DFT results

[ωB97M-V//ωB97X-D3(BJ)] gaseous SePh2, name: diphenylselenium: contribution of selenium 4p atomic orbitals to the molecular orbital that loses an electron on vertical ionization = 64 %, contribution of carbon 2p atomic orbitals to the molecular orbital that loses an electron on vertical ionization = 34 %, RMS radius of the vertically ionized orbital = 2.3 Å
[ωB97M-V//ωB97X-D3(BJ)] gaseous Se(OH)(OtBu), name: (tert-butoxo)(hydroxo)selenium: contribution of selenium 4p atomic orbitals to the molecular orbital that loses an electron on vertical ionization = 81 %, contribution of oxygen 2p atomic orbitals to the molecular orbital that loses an electron on vertical ionization = 12 %, RMS radius of the vertically ionized orbital = 1.6 Å